Simulation summary

According to r2SCAN+rVV10, the (01-12) surface of α (corundum, R-3c) Ga2O3 (Δμ_H2O = -1.0 eV (vs. the gas-phase H2O molecule, 0 K), most stable termination identified) (remark: not checked against measurements) has a water coverage of 11.3 H2O per nm².